Simulation summary

crystal; symmetry; system; functional; remark; formation energy [eV]
Ba2TiNbO6; P4/mmm; neutral barium vacancy defect, relative to the pure elements, supercell of 30 atoms; DFT-PBEsol; -; 4.08
MAX-phase Nb2GaC; -; neutral niobium vacancy defect, relative to the pure elements, supercell of 32 atoms; DFT-PBE; -; 3.55
ordered Sn0.2Ge0.7Si0.1; Cm; neutral lithium interstitial, relative to the pure elements, supercell of 30 atoms; DFT-PBE; doubtful; -0.14
Hf2ZrTiO8; Pmm2; neutral Cu interstitial, 24-atom cell, from the pure elements; DFT-PBE; -; 3.05
YGa4AlN6; Cm; neutral Ga vacancy (site 2 of 2), 36-atom cell, from the pure elements; optB88-vdW; doubtful: it includes the strain energy of another functional's geometry; 6.96
MoReS4; -; neutral rhenium vacancy defect in a sheet, relative to the pure elements, supercell of 36 atoms; PET-OMat-S (machine-learned potential); -; 2.68
Ge2Si; Cm; neutral Si-on-Ge antisite (next to 4 Ge), 30-atom cell, Ge-rich; DFT-PBE; -; -0.01
Ga3Al2As2Sb3; Cm; neutral Sb-on-As antisite, 30-atom cell, from the pure elements; DFT-PBE; doubtful: it includes the strain energy of another functional's geometry; 0.64
ordered Ge0.25Si0.75O2; Cmmm; neutral silicon vacancy defect (site 1 of 2), relative to the pure elements, supercell of 24 atoms; DFT-r2SCAN; -; 14.99
GaAlSb2; Pm; neutral Ga vacancy (site 1 of 3), 24-atom cell, from the pure elements; DFT-PBEsol; doubtful; 2.11
1T-TiS2; P-3m1; neutral Ti interstitial, 27-atom cell, Ti-rich; DFT-PBEsol; doubtful: it includes the strain energy of another functional's geometry; -3.20
SnSiGe2; Pmm2; neutral Si-on-Ge antisite (next to 2 Ge and 2 Si), 32-atom cell, from the pure elements; PET-OMAD-S (machine-learned potential); -; 0.06
ST12 Ge; -; neutral hydrogen interstitial, relative to the pure elements, supercell of 24 atoms; DFT-r2SCAN; doubtful: it includes the strain energy of another functional's geometry; 1.01
zinc-blende Si0.5Ge0.5; -; neutral fluorine interstitial, Ge-rich environment, 32 atoms per supercell; DFT-r2SCAN; -; -1.23
LaRhGe3; Fmm2; neutral Ge-on-Rh antisite, under +1.2% of biaxial strain in the (110) plane (on the ordered crystal's own axes), 25-atom cell, from the pure elements; AM05; doubtful: it includes the strain energy of another functional's geometry; 2.92
PdTaNbS6; -; neutral sulfur vacancy defect (site 5 of 6) in a sheet, relative to the pure elements, supercell of 27 atoms; DFT (LDA); doubtful: it includes the strain energy of another functional's geometry; 2.08
MgCuSb; I-4m2; neutral antimony vacancy defect, biaxially strained by -1.5% in the (001) plane, supercell of 24 atoms, pure-element chemical potentials; DFT-PBEsol; -; 2.55
Fe3CoB4; Amm2; neutral iron vacancy defect (site 1 of 2), relative to the pure elements, supercell of 24 atoms; DFT-PBEsol; -; 1.89
MgW; Cmmm; neutral tungsten vacancy defect, (001) biaxial strain ε = -1.5%, 36-atom cell, Mg-rich limit; PET-OMAD-S (machine-learned potential); -; 2.57
SrAg2Si2; I4/mmm; neutral silicon vacancy defect, relative to the pure elements, supercell of 25 atoms; DFT-r2SCAN; -; 1.44
ordered In0.25Ga0.5Al0.25Sb; R3m; neutral gallium vacancy defect (site 2 of 2), relative to the pure elements, supercell of 32 atoms; DFT-PBEsol; doubtful; 2.01
ordered Hf0.5Zr0.5SeTe; P3m1; neutral zirconium vacancy defect, relative to the pure elements, supercell of 24 atoms; DFT-PBE; doubtful: it includes the strain energy of another functional's geometry; 4.65
ordered Ta0.5Nb0.5C; R-3m; neutral carbon vacancy defect, relative to the pure elements, supercell of 28 atoms; DFT-PBEsol; -; 0.32
ordered ZnS0.5Se0.5; P3m1; neutral sulfur vacancy defect (site 1 of 3), relative to the pure elements, supercell of 48 atoms; DFT-PBEsol; -; 3.66
TiNbAl6; C2/m; neutral aluminum vacancy defect (next to 8 Al, 1 Nb and 3 Ti), relative to the pure elements, supercell of 24 atoms; PET-OMat-S (machine-learned potential); -; 2.27
Ga2Al5; R-3m; neutral interstitial gallium, Ga-rich environment, 28 atoms per supercell; DFT-PBE; -; 1.55
ScGa2N3; P3m1; neutral Li interstitial, 48-atom cell, from the pure elements; PET-OMat-S (machine-learned potential); -; 0.36
ordered MgIn0.5Ga1.5O4; R-3m; neutral magnesium vacancy defect, relative to the pure elements, supercell of 28 atoms; DFT-r2SCAN; doubtful: it includes the strain energy of another functional's geometry; 9.40
TaHfC2; P-6m2; neutral carbon vacancy defect (next to 3 Hf and 2 Ta), relative to the pure elements, supercell of 32 atoms; DFT-PBE; doubtful; 1.83
Ga3P2Bi; I-4m2; neutral gallium vacancy defect (next to 2 Bi and 2 P), relative to the pure elements, supercell of 30 atoms; PET-OMAD-S (machine-learned potential); -; 0.80
Na2PtC2; P-3m1; neutral copper interstitial, relative to the pure elements, supercell of 30 atoms; DFT-PBE; doubtful; 0.83
Sb3GaSe4Te2; -; neutral tellurium-on-antimony antisite defect (next to 6 Se) in a sheet, relative to the pure elements, supercell of 20 atoms; DFT-r2SCAN; -; 1.33